Calculations on niobyl arsenate in #129 with DFT (PBEsol) (remark: doubtful) yield a directional harmonic mean hole mass ⟨1/m_h*⟩⁻¹ of 2.457 mₑ.